Calculated properties

| formula | symmetry | system | functional | result |
|---|---|---|---|---|
| Mo4S2Se5Te | P3m1 | - | GFN1-xTB (tight binding) | calculated widest gap near the Fermi level 0.442 eV; calculated gap between filled and empty levels 0.442 eV |
| (010) C54 titanium digermanide surface | Fddd | film 8.5 angstroms in thickness | PBEsol | surface energy 1.6 J/m2 |